{"formula": "NbB2", "sg": "P6/mmm", "case": "interstitial Pt", "xc": "optB86b-vdW on r2SCAN geometries", "remark": "not checked against measurements; it pushes an atom of B off its site", "heat of solution of Pt from bulk platinum [eV]": 6.62}
{"formula": "NW", "sg": "Pm-3m, no. 221", "case": "iridium substituting for tungsten, rich limits set by the pure elements or spontaneous vacancies, ignoring other compounds", "xc": "r2SCAN", "remark": "not checked against measurements", "Ir impurity formation energy in the W-rich limit, referenced to bulk Ir [eV]": 2.11, "Ir impurity formation energy in the N-rich limit, referenced to bulk Ir [eV]": 1.15}
{"formula": "MoP", "sg": "P-6m2", "case": "interstitial V", "xc": "RPBE on r2SCAN geometries", "remark": "not checked against measurements", "heat of solution of V from bulk vanadium [eV]": 4.89}
{"formula": "interstitially incorporated Ru in amorphous MgAl2O4", "case": "charge +1, Fermi level at mid-gap, mean over cells' lowest sites", "xc": "r2SCAN+rVV10 on r2SCAN geometries", "remark": "not checked against measurements; a learned potential made the glass", "incorporation energy with respect to bulk Ru [eV]": 3.98, "dissolution energy with respect to a free Ru atom [eV]": -2.69}
{"formula": "Ni2Si", "sg": "Pnma, no. 62", "case": "cobalt substituting for silicon", "xc": "PBEsol on r2SCAN geometries", "remark": "not checked against measurements", "heat of solution of cobalt (references: bulk Co and bulk Si) [eV]": 2.23}
{"formula": "interstitially incorporated Co in amorphous Nb2O5", "case": "charge +1, Fermi level at mid-gap, mean over cells' lowest sites", "xc": "DD-PBE0 on r2SCAN geometries", "remark": "not checked against measurements; a learned potential made the glass; an electronic state is unsure", "dissolution energy with respect to a free Co atom [eV]": -4.44}
{"formula": "an extra Co atom in amorphous HfAl2O5", "case": "charge +2, Fermi level at mid-gap, mean over cells' lowest sites", "xc": "r2SCAN", "remark": "not checked against measurements; a learned potential made the glass", "incorporation energy with respect to bulk Co [eV]": 0.55, "dissolution energy with respect to a free Co atom [eV]": -4.08}
{"formula": "one extra Sb atom in carbon-doped silicon oxide (SiCOH) with a 1:3 methyl-to-Si ratio", "case": "charge +1, Fermi level at mid-gap, mean over cells' lowest sites", "xc": "r2SCAN+rVV10 on r2SCAN geometries", "remark": "not checked against measurements; the glass is a bond-switching model", "incorporation energy with respect to bulk Sb [eV]": 2.65, "dissolution energy with respect to a free Sb atom [eV]": -0.14}
{"formula": "RhSi", "sg": "Pnma, no. 62", "case": "silver interstitial", "xc": "RPBE on r2SCAN geometries", "remark": "not checked against measurements; it pushes an atom of Rh off its site", "heat of solution of Ag from bulk silver [eV]": 3.80}
{"formula": "an extra Rh atom in amorphous Al2SiO5", "case": "charge +1, Fermi level at mid-gap, mean over cells' lowest sites", "xc": "HSE06 on r2SCAN geometries", "remark": "not checked against measurements; a learned potential made the glass", "dissolution energy with respect to a free Rh atom [eV]": -2.38}
{"formula": "Si2Zr", "sg": "Cmcm, no. 63", "case": "copper substituting for silicon, the lowest of the inequivalent sites, rich limits set by the pure elements or spontaneous vacancies, ignoring other compounds", "xc": "r2SCAN", "remark": "not checked against measurements", "Cu impurity formation energy in the Zr-rich limit, referenced to bulk Cu [eV]": -0.76, "Cu impurity formation energy in the Si-rich limit, referenced to bulk Cu [eV]": 0.03}
{"formula": "Al3Ru2", "sg": "I4/mmm, no. 139", "case": "palladium substituting for aluminum, the lowest of the inequivalent sites, rich limits set by the pure elements or spontaneous vacancies, ignoring other compounds", "xc": "RPBE on r2SCAN geometries", "remark": "not checked against measurements", "Pd impurity formation energy in the Ru-rich limit, referenced to bulk Pd [eV]": 0.41, "Pd impurity formation energy in the Al-rich limit, referenced to bulk Pd [eV]": 1.53}
{"formula": "CZr", "sg": "Fm-3m, no. 225", "case": "palladium substituting for zirconium", "xc": "optB86b-vdW on r2SCAN geometries", "remark": "not checked against measurements", "heat of solution of palladium (references: bulk Pd and bulk Zr) [eV]": 5.36}
{"formula": "N6Ta5", "sg": "P6_3/mcm, no. 193", "case": "sodium substituting for tantalum, the lowest of the inequivalent sites", "xc": "RPBE on r2SCAN geometries", "remark": "not checked against measurements", "heat of solution of sodium (references: bulk Na and bulk Ta) [eV]": 0.15}
{"formula": "an extra Ge atom in hydrogenated amorphous carbon (a-C:H) with 36% H", "case": "charge 0, mean over cells' lowest sites", "xc": "PBEsol on r2SCAN geometries", "remark": "not checked against measurements; the glass is a bond-switching model; the glass settled further in some cells", "incorporation energy with respect to bulk Ge [eV]": 1.77, "dissolution energy with respect to a free Ge atom [eV]": -2.38}
{"formula": "AlN2Ti", "sg": "I4_1/amd, no. 141", "case": "chromium substituting for titanium, an ordered alloy", "xc": "RPBE on r2SCAN geometries", "remark": "not checked against measurements", "heat of solution of chromium (references: bulk Cr and bulk Ti) [eV]": 2.08}
{"formula": "an extra W atom in amorphous Si3N4", "case": "charge +2, Fermi level at mid-gap, mean over cells' lowest sites", "xc": "r2SCAN", "remark": "not checked against measurements; a learned potential made the glass; the guest binds to a flaw of the glass in some cells; the glass settled further in some cells", "incorporation energy with respect to bulk W [eV]": 4.01, "dissolution energy with respect to a free W atom [eV]": -3.92}
{"formula": "an extra Co atom in borophosphosilicate glass with three B and two P to 14 Si", "case": "charge 0, mean over cells' lowest sites", "xc": "PBEsol on r2SCAN geometries", "remark": "not checked against measurements; the glass is a bond-switching model", "incorporation energy with respect to bulk Co [eV]": 3.19, "dissolution energy with respect to a free Co atom [eV]": -2.63}
{"formula": "W", "sg": "Pm-3n, no. 223", "case": "manganese interstitial", "xc": "r2SCAN", "remark": "not checked against measurements", "heat of solution of Mn from bulk manganese [eV]": 5.34}
{"formula": "interstitially incorporated Mo in amorphous Ta50C25N25", "case": "relaxed from the largest voids, mean over sites", "xc": "PBEsol on r2SCAN geometries", "remark": "not checked against measurements; a learned potential made the glass; an estimate, as the glass settled further at some sites; the glass settled further at some sites", "incorporation energy with respect to bulk Mo [eV]": -0.07}
{"formula": "RuTi", "sg": "Pm-3m, no. 221", "case": "tantalum substituting for titanium", "xc": "PBEsol on r2SCAN geometries", "remark": "not checked against measurements", "heat of solution of tantalum (references: bulk Ta and bulk Ti) [eV]": 0.64}
{"formula": "extra Ir atom in PSG with P:Si = 1:8", "case": "charge +1, Fermi level at mid-gap, mean over cells' lowest sites", "xc": "PBEsol on r2SCAN geometries", "remark": "not checked against measurements; the glass is a bond-switching model", "incorporation energy with respect to bulk Ir [eV]": 5.37, "dissolution energy with respect to a free Ir atom [eV]": -3.00}
{"formula": "ZrSiO4 (amorphous)", "case": "one triplet O2 molecule, at one cell's lowest site, centred 2.66 Å from the nearest atom of the undisturbed glass, closest contact O to O 2.78 Å", "xc": "rev-vdW-DF2 on r2SCAN+rVV10 geometries", "remark": "not checked against measurements; a learned potential made the glass; bonds of the glass change; the search can miss sites where the gas takes an electron or reacts", "ΔE_sol (free gas → dissolved state, negative if exothermic) [eV]": -0.12}
{"formula": "N5Ta4", "sg": "I4/m, no. 87", "case": "gold substituting for nitrogen, the lowest of the inequivalent sites, rich limits set by the pure elements or spontaneous vacancies, ignoring other compounds", "xc": "r2SCAN", "remark": "not checked against measurements", "Au impurity formation energy in the Ta-rich limit, referenced to bulk Au [eV]": 3.08, "Au impurity formation energy in the N-rich limit, referenced to bulk Au [eV]": 4.64}
{"formula": "interstitially incorporated Ir in amorphous ZrSiO4", "case": "charge +3, Fermi level at mid-gap, mean over cells' lowest sites", "xc": "r2SCAN", "remark": "not checked against measurements; a learned potential made the glass", "incorporation energy with respect to bulk Ir [eV]": 4.11, "dissolution energy with respect to a free Ir atom [eV]": -3.00}
{"formula": "interstitially incorporated Ni in amorphous GeS2", "case": "charge 0, mean over cells' lowest sites", "xc": "PBEsol on r2SCAN geometries", "remark": "not checked against measurements; a learned potential made the glass; the guest binds to a flaw of the glass in some cells; the glass settled further in some cells", "incorporation energy with respect to bulk Ni [eV]": -0.12, "dissolution energy with respect to a free Ni atom [eV]": -5.58}
{"formula": "NTi", "sg": "Fm-3m, no. 225", "case": "tin substituting for nitrogen, rich limits set by the pure elements or spontaneous vacancies, ignoring other compounds", "xc": "PBEsol on r2SCAN geometries", "remark": "not checked against measurements", "Sn impurity formation energy in the Ti-rich limit, referenced to bulk Sn [eV]": 8.54, "Sn impurity formation energy in the N-rich limit, referenced to bulk Sn [eV]": 11.08}
{"formula": "interstitially incorporated Ru in amorphous La2Hf2O7", "case": "charge -1, Fermi level at mid-gap, mean over cells' lowest sites", "xc": "r2SCAN+rVV10 on r2SCAN geometries", "remark": "not checked against measurements; a learned potential made the glass", "incorporation energy with respect to bulk Ru [eV]": 4.02, "dissolution energy with respect to a free Ru atom [eV]": -2.65}
{"formula": "Al3Ni2", "sg": "P-3m1, no. 164", "case": "tantalum substituting for nickel", "xc": "optB86b-vdW on r2SCAN geometries", "remark": "not checked against measurements; may not be converged with the cell's size", "heat of solution of tantalum (references: bulk Ta and bulk Ni) [eV]": 3.93}
{"formula": "Ti2N", "sg": "P42/mnm", "case": "Br trapped at a vacancy of N, Br next to 6 Ti, including the vacancy's formation, Br taken from HBr with release of H2, removed N referred to the pure element", "xc": "PBEsol on rescaled r2SCAN geometries", "remark": "not checked against measurements", "energy of solution ΔE_sol (ZPE not included) [eV]": 6.79, "impurity solution energy after r2SCAN zero-point correction [eV]": 6.82}
{"formula": "NbSi2", "sg": "P6_222, no. 180", "case": "B bound to the Si vacancy, B next to 7 Si and 5 Nb, including the vacancy's formation, B taken from α-rhombohedral B, removed Si referred to the pure element", "xc": "r2SCAN", "remark": "not checked against measurements", "energy of solution ΔE_sol (ZPE not included) [eV]": 1.65}
{"formula": "NiSi2", "sg": "Fm-3m, no. 225", "case": "manganese interstitial", "xc": "r2SCAN", "remark": "not checked against measurements", "heat of solution of Mn from bulk manganese [eV]": 0.42}